r2SCAN+rVV10 predicts that the band of the bend of OH bonded to Si (mixed with the Si-O stretch of OH bonded to Si; motion of the slab's own bonds; 4 modes per cell) at the reacting site after the step O-SiMe3* + SiCl4 → O-SiCl3* + SiMe3Cl (earlier: SiMe3(NMe2) binds at O-H and loses NMe2 as HNMe2) on (101) surface of α-cristobalite SiO2 with 4.9 Q³ silanols/nm² (1.6 nm² cell) (remark: the product may have lower forms) has a share of the named motion in the band of 60 %.